With HSE06, we obtain for Ba4LiNb3O12 (R3m) a computed bandgap of 4.57 eV.
With r2SCAN+U, we obtain for Cr3Ga5O12 (I2_13) a highest magnetic moment on any atom of 2.44 μB, a μ_0M_s of 0.53 T and an energetic preference for ferromagnetism over the lowest-lying alternative ordering of 5 meV per magnetic atom.